{"formula": "W(NtBu)2(NMe2)2 adsorbed on Si(100)-(2×1), with one H on each dimer atom", "case": "non-dissociative adsorption, θ = 0.42 nm⁻²", "xc": "RPBE-D3//r2SCAN+rVV10", "remark": "not checked against measurements", "adsorption energy, negative when adsorption is favourable [eV]": -0.64}
{"formula": "tetragonal (P42/nmc) phase of ZrO₂ doped with Ca on 6.25% of cation sites, with 3.12% of the O sites vacant for charge compensation", "case": "coherent with the (001) plane of the polar phase at -2% biaxial strain, in its own most stable orientation, one SQS supercell (Zr₃₀Ca₂O₆₂)", "xc": "r2SCAN+rVV10", "density (ρ) [g/cm3]": 5.958, "effective polar vibrational mode frequency [cm-1]": 243}
{"formula": "interstitial H near the interface of amorphous Al2O3 on β-Ga2O3(-201)", "case": "0.0 Å into the β-Ga2O3 from interface 2, bonded to 1 O at charge +1, bonded to 1 Ga at charge -1", "xc": "DFT (r2SCAN)", "remark": "one site in one model; one charge is only metastable; the H stays a proton, with its electrons on the stack's own atoms; the same calculation in HSE06 missed its lab check", "defect transition energy (+1/0) measured upward from the top of the β-Ga₂O₃ valence band [eV]": 4.20}
{"formula": "reduced-density amorphous InGaZnO₄ (ρ = 5.24 g cm⁻³)", "case": "Zn atom (bonded to 4 O at 1.94 to 2.03 Å), melt-quench model no. 2, without defects", "xc": "r2SCAN with semicore states", "remark": "such values missed their lab check; a learned potential made the glass", "⁶⁷Zn C_Q [MHz]": 39.1}
{"formula": "defect-pyrochlore CaTiO3", "case": "stress-free, space group I-42d", "xc": "r2SCAN+rVV10", "remark": "not checked against measurements; the defect-pyrochlore cell's phonons weren't tested", "shortest crystallographic axis length [angstrom]": 9.994, "length of the second-longest cell vector [angstrom]": 9.994, "length of the longest cell axis [angstrom]": 10.000, "V/f.u. [Å^3]": 62.43, "maximum atomic offset with respect to the ideal structure [angstrom]": 0.19}
{"formula": "the reaction MoO2Cl2* → MoO2Cl* + Cl* on Si-terminated tetragonal MoSi2(112) precovered with 16.9 Si per nm²", "case": "1.24 nm² cell", "xc": "harmonic transition-state theory on rev-vdW-DF2", "remark": "this method missed its lab check on clean surfaces' barriers; the layer has a lower arrangement that the search missed; the surface itself rearranges; counts from the reactant's rearranged layer; may be too fast, as any rise to the separated fragments isn't counted", "reactive sticking coefficient at 300 °C (log10)": 0.0}
{"formula": "La₂RhSi₃", "sg": "P6/mmm", "case": "geometry optimized at the r²SCAN level", "xc": "HSE06 + Boltzmann transport with a constant mean free path", "remark": "the same calculation in r2SCAN missed its lab check", "Hall carrier concentration nH at 295 K (from the magnitude of the mean RH) [×10²² cm⁻³]": 0.765, "Hall-effect mobility at 295 K per nm of carrier mean free path [cm² V⁻¹ s⁻¹]": 2.52}
{"formula": "fragmentation of an isolated RhH(PF₃)₂ molecule into RhH(PF₃)⁻ and PF₃ upon electron attachment", "xc": "PBE0-D3(BJ)//ωB97X-D3(BJ)", "remark": "not checked against measurements", "thermodynamic threshold energy at 0 K [eV]": 0.17}